Computed values

Task: estimate the r2SCAN+D3(BJ) result for AsP5Te6 [No. 8].
Answer: energy relative to the composition-weighted average of AsTe and PTe in their P-3m1 forms 2.250 meV/atom